formula  symmetry  case  functional  remark  result
BaAsS₂  P2₁/c, monoclinic  p-type conduction  HSE06 + SOC  -  maximum power factor per unit relaxation time (PF/τ) at 300 K 16 ×10¹⁰ W/(m K² s); maximum power factor per unit relaxation time (PF/τ) at 600 K 25 ×10¹⁰ W/(m K² s); maximum power factor per unit relaxation time (PF/τ) at 900 K 28 ×10¹⁰ W/(m K² s)
WMo₃S₈  P6̄m2, hexagonal  conduction electrons  r2SCAN + SOC  The undoped crystal's own electrons and holes change the coefficient by 10 μV/K or more up to 10¹⁸ per cm³ at 900 K, and the second set's often at heavier doping and lower temperature too. Those values hang on the gap, and on giving electrons and holes the same relaxation time. r2SCAN usually makes a gap too narrow  maximum power factor per unit relaxation time (PF/τ) at 300 K 27 ×10¹⁰ W/(m K² s); maximum power factor per unit relaxation time (PF/τ) at 600 K 56 ×10¹⁰ W/(m K² s); maximum power factor per unit relaxation time (PF/τ) at 900 K 80 ×10¹⁰ W/(m K² s)
Ga₈SbAs₇  F4̄3m, cubic  p-type conduction  r2SCAN + SOC  The undoped crystal's own electrons and holes change the coefficient by 10 μV/K or more up to 10¹⁸ per cm³ at 600 K and up to 10¹⁹ at 900 K, and the second set's often at heavier doping and lower temperature too. Those values, of which some even have their sign reversed, hang on the gap, and on giving electrons and holes the same relaxation time. r2SCAN usually makes a gap too narrow. HSE06 gives these bands a gap of 0.83 eV  largest ratio of power factor to scattering time at 300 K with a thermopower of at least 100 μV/K in magnitude 5.0 ×10¹⁰ W/(m K² s); largest ratio of power factor to scattering time at 600 K with a thermopower of at least 100 μV/K in magnitude 21 ×10¹⁰ W/(m K² s)
YbMgGa₄  P6̄m2, hexagonal  conduction electrons  r2SCAN + SOC  The undoped crystal's own electrons and holes change the coefficient by 10 μV/K or more up to 10²¹ per cm³ at 300 K, up to 10²¹ at 600 K and up to 10²¹ at 900 K, and the second set's often at heavier doping and lower temperature too. Those values hang on the overlap, and on giving electrons and holes the same relaxation time. r2SCAN can close a real gap. HSE06 gives these bands no gap  maximum power factor per unit relaxation time (PF/τ) at 300 K 16 ×10¹⁰ W/(m K² s); maximum power factor per unit relaxation time (PF/τ) at 600 K 50 ×10¹⁰ W/(m K² s); maximum power factor per unit relaxation time (PF/τ) at 900 K 83 ×10¹⁰ W/(m K² s)
CaAl2Sb2O7  R32  holes  r2SCAN + SOC  -  maximum power factor per unit relaxation time (PF/τ) at 300 K 6.5 ×10¹⁰ W/(m K² s); maximum power factor per unit relaxation time (PF/τ) at 600 K 16 ×10¹⁰ W/(m K² s); maximum power factor per unit relaxation time (PF/τ) at 900 K 22 ×10¹⁰ W/(m K² s)
LiAgV₂O₄F₄  P2/c, monoclinic  conduction electrons  r2SCAN + SOC  The electrons are so heavy that they may hop rather than move in bands, which the calculation assumes  maximum power factor per unit relaxation time (PF/τ) at 300 K 8.1 ×10¹⁰ W/(m K² s); maximum power factor per unit relaxation time (PF/τ) at 600 K 7.3 ×10¹⁰ W/(m K² s); maximum power factor per unit relaxation time (PF/τ) at 900 K 6.1 ×10¹⁰ W/(m K² s)
TeO₂  C2/c, monoclinic  p-type conduction  r2SCAN + SOC  -  maximum power factor per unit relaxation time (PF/τ) at 300 K 6.0 ×10¹⁰ W/(m K² s); maximum power factor per unit relaxation time (PF/τ) at 600 K 17 ×10¹⁰ W/(m K² s); maximum power factor per unit relaxation time (PF/τ) at 900 K 33 ×10¹⁰ W/(m K² s)
Zr2FePtSb2  I-42d  holes  r2SCAN + SOC  The undoped crystal's own electrons and holes change the coefficient by 10 μV/K or more up to 10¹⁸ per cm³ at 900 K, and the second set's often at heavier doping and lower temperature too. Those values hang on the gap, and on giving electrons and holes the same relaxation time. HSE06 gives these bands a gap of 1.54 eV  maximum power factor per unit relaxation time (PF/τ) at 300 K 24 ×10¹⁰ W/(m K² s); maximum power factor per unit relaxation time (PF/τ) at 600 K 54 ×10¹⁰ W/(m K² s); maximum power factor per unit relaxation time (PF/τ) at 900 K 68 ×10¹⁰ W/(m K² s)